First-principles data

Compound & Symmetry & Theory & Remark & Result \\
\hline
Ag (110)/SrS$_2$ (100) interface, lattice match 3 & - & r2SCAN+rVV10 & - & shortest distance across the interface 2.49 Å; interfacial dipole 0.367 eV \\
PdAs$_2$ (100)/Ru (10$\bar{1}$0) interface & - & r2SCAN+rVV10 & - & work of interfacial separation 3.44 J/m2; shortest distance across the interface 2.40 Å; work function difference (PdAs$_2$ minus Ru) 0.343 eV \\
bilayer with CdCl$_2$ on top of PtTe$_2$ & - & HSE06 with r2SCAN's spin-orbit shift & - & calculated energy gap of PtTe$_2$ 0.646 eV; calculated energy gap of CdCl$_2$ 5.39 eV \\
PdS$_2$ homobilayer & - & r2SCAN+rVV10 & - & normal stiffness K$_n$ 80.6 GPa/nm; shear stiffness 23.1 GPa/nm; interlayer gap between outermost atomic planes 2.51 Å \\
Nb$_{10}$C$_7$ & C2/m, #12 & r2SCAN & - & average volume per atom 13.0 A^3/atom \\
SnTe (100) covered by SiC (110) [F$\bar{4}$3m] & - & r2SCAN+rVV10 with HSE06 band edges & - & barrier height for holes going from SiC to SnTe -1.55 eV; barrier height for electrons going from SnTe to SiC 0.422 eV \\
F-43m CdS(100) on Pa-3 PtAs2(100) & - & r2SCAN+rVV10 with HSE06 band edges & - & barrier height for holes going from CdS to PtAs$_2$ -1.46 eV \\
junction between GaAs and Zn$_x$Cd$_{1-x}$S (x = 0.6875), (110) orientation, at the in-plane lattice constant of GaAs & - & HSE06+SOC & - & barrier height for holes going from GaAs to Zn$_{0.6875}$Cd$_{0.3125}$S 1.45 eV; calculated energy gap of GaAs 1.30 eV; calculated energy gap of Zn$_{0.6875}$Cd$_{0.3125}$S 2.57 eV \\
BaBiO$_3$ (111)/As$_2$Se$_3$ (010) interface & - & r2SCAN+rVV10 & - & work of interfacial separation 0.599 J/m2; shortest distance across the interface 1.73 Å; interfacial dipole -0.613 eV \\
V (110) on top of SiS$_2$ (010), lattice match 3 & - & r2SCAN+rVV10 with HSE06 band edges & this method failed a lab check: a barrier's change between two metals on one substrate & electron Schottky barrier 1.91 eV; hole Schottky barrier 1.97 eV \\
Al (100) on top of La$_2$Si$_2$O$_7$ (100) & - & r2SCAN+rVV10 with HSE06 band edges & this method failed a lab check: a barrier's change between two metals on one substrate & electron Schottky barrier 4.32 eV; hole Schottky barrier 2.63 eV \\
Ti6Ge5 & Ibam & r2SCAN & - & mass per unit volume 6.19 g/cm³; decomposition energy (negative if stable) 15 meV/atom; atomization energy per atom 5.02 eV/atom; electronic DOS g(E$_F$) 0.85 per eV per atom \\
Mo (100)/BaO (100) interface, lattice match 2 & - & r2SCAN+rVV10 & - & shortest distance across the interface 2.10 Å; interfacial dipole 3.07 eV \\
CuScS$_2$ (11$\bar{2}$0)/MgO (100) interface & - & r2SCAN+rVV10 & - & work of interfacial separation 0.557 J/m2; shortest distance across the interface 2.07 Å; interfacial dipole 1.07 eV \\
Ta (110)/NiSb$_2$ (110) interface & - & r2SCAN+rVV10 & - & work of interfacial separation 3.41 J/m2; shortest distance across the interface 2.56 Å; work function difference (Ta minus NiSb$_2$) 0.194 eV \\
Ca$_2$ZnN$_2$ (001)/SrZnF$_4$ (001) interface & - & r2SCAN+rVV10 & - & work of interfacial separation 0.821 J/m2; shortest distance across the interface 2.32 Å; interfacial dipole -1.27 eV \\
Ta$_2$O$_5$ (110) covered by CaGe$_2$O$_5$ (100) & - & r2SCAN+rVV10 with HSE06 band edges & - & barrier height for holes going from CaGe$_2$O$_5$ to Ta$_2$O$_5$ -0.484 eV; barrier height for electrons going from Ta$_2$O$_5$ to CaGe$_2$O$_5$ -0.501 eV \\
ZrNb$_7$ & R$\bar{3}$m, #166 & r2SCAN & - & mass per unit volume 8.30 g/cm³; decomposition energy (negative if stable) 45 meV/atom; atomization energy per atom 6.27 eV/atom; electronic DOS g(E$_F$) 1.56 per eV per atom \\
Pm-3m Ti3AlN(111) on R-3 MgPdF6(0001) & - & r2SCAN+rVV10 & - & shortest distance across the interface 1.90 Å; interfacial dipole -3.88 eV \\
BaCu$_2$Se$_2$ (001) covered by GaPO$_4$ (0001) & - & r2SCAN+rVV10 with HSE06 band edges & - & barrier height for holes going from GaPO$_4$ to BaCu$_2$Se$_2$ -3.61 eV; barrier height for electrons going from BaCu$_2$Se$_2$ to GaPO$_4$ 1.41 eV \\
Ni (111)/NiAl (111) interface, lattice match 3 & - & r2SCAN+rVV10 & - & work of interfacial separation 3.85 J/m2; shortest distance across the interface 2.34 Å; work function difference (Ni minus NiAl) 0.768 eV \\
bilayer with GaS on top of WSe$_2$ & - & HSE06 with r2SCAN's spin-orbit shift & - & calculated energy gap of WSe$_2$ 1.72 eV; calculated energy gap of GaS 3.30 eV \\
SmSI (0001)/NaScO$_2$ (10$\bar{1}$4) interface & - & r2SCAN+rVV10 & - & work of interfacial separation 0.240 J/m2; shortest distance across the interface 3.38 Å; interfacial dipole -0.110 eV \\
NaBr (110) covered by trigonal SiO$_2$ (10$\bar{1}$1), lattice match 2 & - & r2SCAN+rVV10 with HSE06 band edges & - & barrier height for holes going from SiO$_2$ to NaBr -4.13 eV; barrier height for electrons going from NaBr to SiO$_2$ -1.60 eV \\
junction between Al$_x$Ga$_{1-x}$N (x = 0.5) and AlN, (0001) orientation, at the in-plane lattice constant of AlN & - & HSE06+SOC & this method failed a lab check: barrier for holes & barrier height for holes going from Al$_{0.5}$Ga$_{0.5}$N to AlN 0.451 eV \\
Ti$_3$N$_2$(11$\bar{2}$6) & R$\bar{3}$c, #167 & r2SCAN & - & workfunction 3.20 eV \\
BeS (111)B/RbHoO$_2$ (0001) interface & - & r2SCAN+rVV10 & - & work of interfacial separation 1.40 J/m2; shortest distance across the interface 1.45 Å; interfacial dipole 6.35 eV \\
R-3m As(0001) on C2/m Ni3Sn4(100) & - & r2SCAN+rVV10 & - & shortest distance across the interface 2.20 Å \\
P4mm PbTiO3(100) on F-43m GaAs(100), fit 2 & - & r2SCAN+rVV10 with HSE06 band edges & - & barrier height for holes going from PbTiO$_3$ to GaAs -1.75 eV; barrier height for electrons going from GaAs to PbTiO$_3$ -0.201 eV \\
rhombohedral Sb2Te3(0001)/monoclinic PrCuS2(001) interface & - & r2SCAN+rVV10 & - & work of interfacial separation 0.311 J/m2; shortest distance across the interface 3.09 Å; interfacial dipole -0.157 eV \\
monoclinic Ga$_2$O$_3$ (100) covered by ThS$_2$ (100) & - & r2SCAN+rVV10 with HSE06 band edges & - & barrier height for holes going from ThS$_2$ to Ga$_2$O$_3$ 0.796 eV; barrier height for electrons going from Ga$_2$O$_3$ to ThS$_2$ -1.72 eV \\
junction between In$_x$Ga$_{1-x}$Sb (x = 0.25) and Al$_x$Ga$_{1-x}$Sb (x = 0.0625), (001) orientation, at the in-plane lattice constant of In$_{0.125}$Al$_{0.875}$Sb & - & HSE06+SOC & - & barrier height for electrons going from In$_{0.25}$Ga$_{0.75}$Sb to Al$_{0.0625}$Ga$_{0.9375}$Sb 0.109 eV; barrier height for holes going from In$_{0.25}$Ga$_{0.75}$Sb to Al$_{0.0625}$Ga$_{0.9375}$Sb -0.00616 eV; calculated energy gap of In$_{0.25}$Ga$_{0.75}$Sb 0.323 eV; calculated energy gap of Al$_{0.0625}$Ga$_{0.9375}$Sb 0.426 eV \\